DFT results

rigid-ion Morse (force field) predicts that the (110) facet of ZrTiO4 (zirconium titanate) (I41md) (9.4 Å thin film) has a surface energy of 2.06 J/m².

r2SCAN0 predicts that BeSb2 (C2/c) has a theoretical widest gap near the Fermi level of 1.394 eV and a theoretical gap between filled and empty levels of 1.394 eV.